First-principles data

With DFT (r2SCAN), we obtain for antimony on the gallium site in zincblende gallium(III) phosphide (F-43m) (net spin 1 μB at charge +1 and 0 μB at charge 0) (remark: other motions may carry the capture; such barriers missed their lab check, and real ones can be far lower) a non-radiative electron-capture barrier by Marcus theory, starting from charge state +1 of 0.29 eV.
Calculations on Ga on Zn's site next to a vacancy of In in InGaZnO4 (P2/m) (with its cations ordered, on the In site with 6 O neighbours at a mean 2.19 Å, net spin 2 μB at charge +2 and 1 μB at charge +1) with DD-r²SCAN (remark: the same atoms are lower as another defect; such barriers missed their lab check, and real ones can be far lower) yield a non-radiative electron-capture barrier by Marcus theory, starting from charge state +2 of 0.51 eV and a non-radiative hole-capture barrier by Marcus theory, starting from charge state +1 of 0.00 eV.
Calculations on interstitial Ta in alpha-Al2O3 (R-3c) (net spin 0 μB at charge +3 and 1 μB at charge +2, in a metastable form at charge +2) with hybrid DFT (HSE06) (remark: one charge is never the lowest (negative U); it has rearranged away from the named sites; such barriers missed their lab check, and real ones can be far lower) yield a non-radiative electron-capture barrier by Marcus theory, starting from charge state +3 of 0.52 eV.
With DD-r²SCAN, we obtain for Au on Si's site next to Se on Si's site in diamond cubic Si (Fd-3m) (net spin 1 μB at charge 0 and 0 μB at charge -1) (remark: such barriers missed their lab check, and real ones can be far lower) a non-radiative electron-capture barrier by Marcus theory, starting from charge state 0 of 0.00 eV and a non-radiative hole-capture barrier by Marcus theory, starting from charge state -1 of 1.28 eV.
With HISS, we obtain for B on Ga's site next to Be on Ga's site in wurtzite GaN (P63mc) (net spin 1 μB at charge 0 and 0 μB at charge -1) (remark: the pair isn't bound at some charges; from an extrapolated curve; such barriers missed their lab check, and real ones can be far lower) a non-radiative electron-capture barrier by Marcus theory, starting from charge state 0 of 0.35 eV, a height of the crossing point above the initial-state minimum in the configuration coordinate diagram, hole capture at q = -1 of 0.00 eV and a non-radiative hole-capture barrier by Marcus theory, starting from charge state -1 of 0.01 eV.
With HISS, we obtain for nitrogen on the oxygen site in bixbyite indium(III) oxide (net spin 0 μB at charge +5 and 1 μB at charge +4) (remark: it has rearranged away from the named sites; an unsure charge correction; the same atoms are lower as another defect; such barriers missed their lab check, and real ones can be far lower) a non-radiative electron-capture barrier by Marcus theory, starting from charge state +5 of 0.34 eV.
With HISS, we obtain for Mo on Ti's site in rutile TiO2 (P42/mnm) (net spin 2 μB at charge 0 and 3 μB at charge -1, in a metastable form at charge 0) (remark: the carrier changes its orbital on the way; depends on the cell's size; such barriers missed their lab check, and real ones can be far lower) a non-radiative electron-capture barrier by Marcus theory, starting from charge state 0 of 0.00 eV.
With hybrid DFT (HSE06), we obtain for beryllium on the silicon site in 3C-silicon carbide (net spin 2 μB at charge 0 and 1 μB at charge -1) (remark: the spin is unsure; the carrier changes its orbital on the way; from an extrapolated curve; such barriers missed their lab check, and real ones can be far lower) a non-radiative electron-capture barrier by Marcus theory, starting from charge state 0 of 1.14 eV, a height of the crossing point above the initial-state minimum in the configuration coordinate diagram, hole capture at q = -1 of 0.01 eV and a non-radiative hole-capture barrier by Marcus theory, starting from charge state -1 of 0.00 eV.
Calculations on an arsenic interstitial in zincblende gallium(III) arsenide (net spin 0 μB at charge +1 and 1 μB at charge 0, in a metastable form at charge 0) with HISS (remark: one vibration describes it poorly; from an extrapolated curve; such barriers missed their lab check, and real ones can be far lower) yield a non-radiative electron-capture barrier by Marcus theory, starting from charge state +1 of 0.02 eV.
Calculations on the complex formed by carbon on the silicon site and carbon on the silicon site in β-silicon nitride (net spin 0 μB at charge -2 and 1 μB at charge -3, in a metastable form at charge -2) with HISS (remark: it has rearranged away from the named sites; one charge is never the lowest (negative U); the carrier changes its orbital on the way; one vibration describes it poorly; such barriers missed their lab check, and real ones can be far lower) yield a non-radiative electron-capture barrier by Marcus theory, starting from charge state -2 of 0.10 eV.
With HISS, we obtain for Lu on Hf's site next to a vacancy of O in monoclinic HfO2 (P21/c) (on the O site with 3 Hf neighbours at a mean 2.08 Å, net spin 0 μB at charge +1 and 1 μB at charge 0, in a metastable form at charge 0) (remark: such barriers missed their lab check, and real ones can be far lower) a non-radiative electron-capture barrier by Marcus theory, starting from charge state +1 of 0.06 eV.
Calculations on Ca on Ga's site next to a vacancy of Ga in β-Ga2O3 (C2/m) (on the Ga site with 4 O neighbours at a mean 1.84 Å and the Ga site with 6 O neighbours at a mean 2.00 Å, net spin 2 μB at charge 0 and 1 μB at charge -1) with DFT (r2SCAN) (remark: the same atoms are lower as another defect; the spin is unsure; the host also self-traps holes; such barriers missed their lab check, and real ones can be far lower) yield a non-radiative hole-capture barrier by Marcus theory, starting from charge state -1 of 0.00 eV.